formula; space group; method; bulk elastic modulus [GPa]
trigonal La2SiBr2; P-3m1; r2SCAN+D3(BJ); 26
orthorhombic Hf2Al; Cmcm; MACE-MPA-0 (machine-learned potential); 110
tetragonal TaIrGe; P-42m; r²SCAN; 199
In3Al4As4Sb3; R3m; SevenNet-0 (machine-learned potential); 48